Simulation summary

HSE06 hybrid DFT run on wolframite-type scandium orthotantalate, Se replacing Ta, 1 in 4 finished: lattice constant a = 4.758 Å, lattice constant b = 5.680 Å, lattice constant c = 5.100 Å, mean distance from the doped site to its 6 nearest neighbours = 1.955 Å, change in volume per atom = -1.182 %